Zn_Si point defect close to the interface of amorphous SiO2 on amorphous InGaZnO4, at a depth of 2.3 Å in amorphous SiO2 from interface 1, 4-fold coordinated by O by DFT (r2SCAN) (remark: one site in one model; one charge is only metastable; the same calculation in HSE06 missed its lab check) -> transition level above valence band of amorphous InGaZnO4 (-1/-2) 1.76 eV